compound & space group & method & computed band gap [eV] \\
\hline
SrSc4O6 & Cmcm & DFT (r2SCAN) & 0.0 \\